* trigonal Mo2SeTe3 in P3m1, As_Te center (site 6 of 6), 1 in 18: rVV10 substitution energy E_sub 0.52 eV
* hexagonal TaNb3N4 in P-6m2, Sn_Nb center, 1 in 9: DFT-PBE (remark: doubtful: it includes the strain energy of another functional's geometry) substitution energy E_sub 5.46 eV
* rhombohedral W2CTa in R-3m, In_Ta center, 1 in 7: DFT-PBEsol substitution energy E_sub 0.32 eV
* HgZnS2 in P63mc, Cl substituting for S (next to 1 Hg and 3 Zn), 1 in 16: DFT-PBEsol substitution energy E_sub 0.61 eV